{"compound": "Fe1 Ta1 Te4", "space_group": "P2/m, monoclinic", "method": "rev-vdW-DF2", "volume [Å³ per atom]": 25.7}